| Crystal | System | Theory | Remark | one third of the trace of the static dielectric tensor at fixed strain | Lowest principal low-frequency permittivity at constant strain, electronic plus ionic | Intermediate principal static dielectric constant (strain-clamped) | Greatest principal value of the static relative permittivity tensor at zero strain change |
|---|---|---|---|---|---|---|---|
| tetragonal (P42/nmc) phase of HfO2 doped with Ba on 3.12% of cation sites, with 1.56% of the O sites vacant for charge compensation | σ = 0, single SQS configuration, Hf31BaO63 | HSE06 | the same calculation in r2SCAN+rVV10 missed its lab check; the tetragonal cell is distorted, and is tetragonal only on average | 33.9 | 26.7 | 32.5 | 42.4 |